Crystal	Space group	Case	Method	Remark	E_form [eV]
rhombohedral ScCdInO₄	No. 160	neutral Sc_Cd, 49-atom cell, from the pure elements	r2SCAN meta-GGA	-	-5.38
monoclinic Hg₂SO₄	No. 13	neutral V_Hg, 28-atom cell, from the pure elements	DFT-LDA	doubtful: it includes the strain energy of another functional's geometry	2.09
W2MoN3	P-6m2	neutral C interstitial, 24-atom cell, from the pure elements	MS2	doubtful: it includes the strain energy of another functional's geometry	4.05
monoclinic InGa₂AlO₆	No. 8	neutral V_O (next to 1 Al and 2 Ga), 30-atom cell, from the pure elements	GGA-PBE	doubtful: it includes the strain energy of another functional's geometry	5.18
rock-salt ZrN	Fm-3m	neutral Zr vacancy, 32-atom cell, N-rich	PET-MAD-S 1.6 (machine-learned potential)	-	-1.04
NbWAl10	P312	neutral Al vacancy (site 4 of 5), 36-atom cell, from the pure elements	MACE-MPA-0 (machine-learned potential)	-	1.52
trigonal TiSnSe₄	No. 156	neutral Se_Sn, 24-atom cell, from the pure elements	optB88-vdW	doubtful: it includes the strain energy of another functional's geometry	1.26
monoclinic Cu₂ScAlO₄	No. 10	neutral Oᵢ, 32-atom cell, from the pure elements	MACE-MPA-0 (machine-learned potential)	-	-0.16